compound, space group, method, vibrational free energy (50 K) [meV/atom], vibrational free energy (100 K) [meV/atom], vibrational free energy (200 K) [meV/atom], vibrational free energy (298 K) [meV/atom], vibrational free energy (600 K) [meV/atom], vibrational free energy (1000 K) [meV/atom]
Li2CoGeS4, Pc, r2SCAN, 47, 44, 31, 10, -98, -298